Q: What does MACE-MPA-0 (machine-learned potential) give for ordered In0.6Al0.4As (space group R3m, no. 160) (+4.5% strain along the [0001] axis, no transverse cell relaxation) (remark: without LO-TO splitting)?
A: The top zone-centre optical mode is 308 cm^-1.

Task: estimate the HSE06 result for Be3Mg3S5Te (space group P3m1, no. 156).
Answer: calculated bandgap 2.56 eV

Q: What does r2SCAN+SOC give for MgHfZnGa (space group Pmmm, no. 47) ((010) biaxial strain, ε = +0.75%)?
A: The calculated bandgap is 0.00 eV.

Q: What does r²SCAN give for Rb2ZrCl2Br4 (space group C2/m, no. 12) (under uniaxial strain of -1% in the [010] direction)?
A: The calculated bandgap is 3.24 eV.

Q: What does r2SCAN+rVV10+SOC give for 2H-TaTe2?
A: The density of electronic states g(E) within roughly 0.2 eV on either side of the Fermi level is 0.782 states/eV per atom.

Q: What does PET-OMAD-S (machine-learned potential) give for Ca3Se2Te (space group P-3m1, no. 164)?
A: The ΔHf is -1.91 eV per atom.

Task: estimate the HSE06 result for spinel ZnGa2O4 (space group Fd-3m, no. 227) (-1.5% strain along the [111] axis, no transverse cell relaxation).
Answer: calculated minimum direct band gap 4.658 eV

Task: estimate the PET-OMat-S (machine-learned potential) result for NbNi2In (space group Fm-3m, no. 225).
Answer: shear modulus (VRH average) 48.29 GPa, E_Hill 132.2 GPa, elastic stiffness constant C11 200.6 GPa, elastic stiffness constant C12 152.7 GPa, elastic stiffness constant C44 76.87 GPa and Poisson's ratio (Hill) 0.369

Task: estimate the GGA-PBEsol result for Fr2AgAsCl6 (space group Fm-3m, no. 225) ((001) biaxial strain, ε = +2.4%).
Answer: average volume per atom 28.4 Å³/atom

Q: What does LDA give for BaHfAs2O8 (space group C2/m, no. 12) (at 16 GPa)?
A: The calculated bandgap is 3.76 eV.

Q: What does TASK give for ordered Mg0.8Zn0.2O (space group I4/mmm, no. 139)?
A: The hole effective mass mh* harmonically averaged over directions is 0.851 m_e.

Q: What does GGA-PBEsol give for CsKSeF6 (space group P312, no. 149)?
A: The ΔHf is -2.28 eV per atom.